DFT results

Nb6FeSb2 (P-62m)
functional: HSE06 hybrid DFT
remark: without LO-TO splitting
highest zone-center phonon: 257 cm⁻¹

InSb₃Sn₂ (Cmcm)
functional: PET-OMat-S (machine-learned potential)
remark: without LO-TO splitting
highest zone-center phonon: 122 cm⁻¹

ordered Mg₀.₈Zn₀.₂S (R3m)
functional: PET-OMAD-S (machine-learned potential)
remark: without LO-TO splitting
highest zone-center phonon: 410 cm⁻¹

Co₉FePd₂ (P3m1)
functional: EAM (force field)
remark: without LO-TO splitting
highest zone-center phonon: 310 cm⁻¹

FeIn₂Rh₄Zn (P4/mmm)
functional: DFT (PBEsol)
remark: without LO-TO splitting
highest zone-center phonon: 240 cm⁻¹

CrPt₃ (P6₃/mmc)
functional: MACE-MPA-0 (machine-learned potential)
remark: without LO-TO splitting
highest zone-center phonon: 191 cm⁻¹

BaCo₃O₆Sr₂ (C2)
functional: MACE-MPA-0 (machine-learned potential)
remark: without LO-TO splitting
highest zone-center phonon: 532 cm⁻¹

Cd₃In (Pm3̄m), under biaxial strain of +2.4% in the (001) plane
functional: SevenNet-l3i5 (machine-learned potential)
remark: without LO-TO splitting
highest zone-center phonon: 79 cm⁻¹

SrCu2SiTe4 (I222)
functional: SOGGA
remark: without LO-TO splitting
highest zone-center phonon: 347 cm⁻¹

Ir₄Nb₃Ru₅ (Pmmm)
functional: DFT (PBEsol)
remark: without LO-TO splitting
highest zone-center phonon: 229 cm⁻¹

F₂GaO₈P₂Sr₂ (P2₁/c), under biaxial strain of +0.75% in the (001) plane
functional: PET-OMAD-S+D3(BJ) (machine-learned potential)
remark: without LO-TO splitting
highest zone-center phonon: 1042 cm⁻¹

C₁₄H₁₀N₂ (P2₁/c), 2 GPa
functional: HSE06+D3(BJ)
remark: without LO-TO splitting
highest zone-center phonon: 3612 cm⁻¹